crystal; case; functional; remark; isotropic ⁶⁷Zn hyperfine coupling constant [MHz]; smallest-magnitude ⁶⁷Zn A-tensor principal component [MHz]; principal ⁶⁷Zn HFCC (middle in magnitude) [MHz]; principal ⁶⁷Zn hyperfine coupling constant of largest magnitude [MHz]
amorphous In-Zn oxide (In:Zn = 1:5); "Zn atom (neighbours O at 1.97, 1.99 and 2.01 Å; H at 1.67 Å; nearest metal Zn at 3.00 Å; 1.67 Å from the defect) at interstitial H (charge 0; as H on metal; nearest metals Zn at 1.7 Å, Zn at 1.7 Å, In at 2.8 Å, Zn at 3.0 Å and In at 3.0 Å)"; HSE06 on r²SCAN geometries; "a learned potential made the glass; the structure isn't a minimum in HSE06; the isotropic part lacks core polarization; this form is never the stable one in HSE06"; -40.7; -30.3; -41.8; -49.9
amorphous InGaZnO4; "Zn atom (neighbours O at 1.98, 2.00, 2.03, 2.10 and 2.40 Å; nearest metal Ga at 2.88 Å; 4.21 Å from the defect) at an O vacancy holding two H (charge +1; as two H on metals; the missing O was bonded to 2 In, 1 Ga and 1 Zn; nearest metals In at 2.1 Å, Zn at 2.2 Å, Ga at 2.3 Å, In at 2.7 Å and Zn at 3.1 Å)"; r²SCAN; "a learned potential made the glass; the structure isn't a minimum in HSE06; the isotropic part lacks core polarization; this form is never the stable one in HSE06"; 11.2; 8.7; 10.0; 14.9
amorphous Ga-Zn mixed oxide with a molar Ga-to-Zn ratio of 1:5; "Zn atom (neighbours O at 1.93, 1.98 and 2.00 Å; H at 1.68 Å; nearest metal Ga at 2.95 Å; 1.68 Å from the defect) at an O vacancy holding one H (charge 0; as H on metal; the missing O was bonded to 1 Ga and 3 Zn; nearest metals Ga at 1.6 Å, Zn at 2.0 Å, Zn at 2.1 Å, Zn at 2.8 Å and Ga at 3.2 Å)"; r²SCAN; "not checked against measurements; a learned potential made the glass; the isotropic part lacks core polarization; this form is never the stable one in HSE06"; 83.4; 76.7; 77.8; 95.5
amorphous In-Ga-Zn oxide (In:Ga:Zn = 1:3:6); "Zn atom (neighbours O at 1.92, 1.96 and 1.96 Å; nearest metal Zn at 3.02 Å; 1.78 Å from the defect) at an O vacancy (charge +1; the missing O was bonded to 1 Ga and 3 Zn; nearest metals Zn at 1.8 Å, Ga at 1.8 Å, Zn at 2.4 Å, Zn at 2.7 Å and Zn at 3.3 Å)"; r²SCAN; "not checked against measurements; a learned potential made the glass; the isotropic part lacks core polarization; this form is never the stable one in HSE06"; 85.1; 77.1; 80.6; 97.6
a-In–Ga–Zn–O with cation ratio In:Ga:Zn = 1:1:4; "Zn atom (neighbours O at 1.99, 2.01, 2.11, 2.12 and 2.30 Å; nearest metal Zn at 3.00 Å; 3.66 Å from the defect) at interstitial H (charge 0; as H on metal; nearest metals Zn at 1.7 Å, Zn at 1.8 Å, Ga at 3.1 Å, Ga at 3.2 Å and Zn at 3.7 Å)"; r²SCAN; "a learned potential made the glass; the structure isn't a minimum in HSE06; the isotropic part lacks core polarization; this form is never the stable one in HSE06"; -6.0; -4.7; -6.2; -7.1
amorphous Ga-Zn mixed oxide with a molar Ga-to-Zn ratio of 1:1; "Zn atom (neighbours O at 1.92, 1.96 and 1.97 Å; H at 1.68 and 1.78 Å; nearest metal Ga at 3.10 Å; 1.68 Å from the defect) at an O vacancy holding two H (charge +1; as two H on metals; the missing O was bonded to 2 Ga and 1 Zn; nearest metals Ga at 2.0 Å, Zn at 2.0 Å, Ga at 2.4 Å, Zn at 3.1 Å and Ga at 3.2 Å)"; r²SCAN; "a learned potential made the glass; the structure isn't a minimum in HSE06; the isotropic part lacks core polarization; this form is never the stable one in HSE06"; -37.3; -26.2; -36.4; -49.4
a-In–Ga–Zn–O with cation ratio In:Ga:Zn = 1:1:2; "Zn atom (neighbours O at 1.84, 1.85 and 2.06 Å; nearest metal In at 2.81 Å; 1.91 Å from the defect) at an O vacancy (charge +1; the missing O was bonded to 3 In and 1 Zn; nearest metals Zn at 1.9 Å, In at 2.1 Å, In at 2.4 Å, In at 2.7 Å and Zn at 3.6 Å)"; r²SCAN; "not checked against measurements; a learned potential made the glass; it may ionize in a larger cell; the isotropic part lacks core polarization; this form is never the stable one in HSE06"; 28.8; 20.1; 27.9; 38.3
amorphous In-Zn mixed oxide with a molar In-to-Zn ratio of 1:2; "Zn atom (neighbours O at 1.90, 1.92 and 1.95 Å; H at 1.78 Å; nearest metal Zn at 2.76 Å; 1.78 Å from the defect) at interstitial H (charge 0; as H on metal; nearest metals Zn at 1.7 Å, Zn at 1.8 Å, In at 2.8 Å, Zn at 2.9 Å and Zn at 3.3 Å)"; r²SCAN; "a learned potential made the glass; the structure isn't a minimum in HSE06; the isotropic part lacks core polarization; this form is never the stable one in HSE06"; -29.4; -18.0; -29.4; -40.7